Calculations on Zn3HgSeTe3 in Pmm2 with r2SCAN (remark: without LO-TO splitting) yield a highest zone-center phonon of 191 cm-1.
Calculations on Ga2Ag2LaSr in P-3m1 (-1.2% [11-20] uniaxial strain) with r2SCAN (remark: doubtful: the k-mesh, or the interpolation on it, may be too coarse; without LO-TO splitting) yield a highest zone-center phonon of 165 cm-1.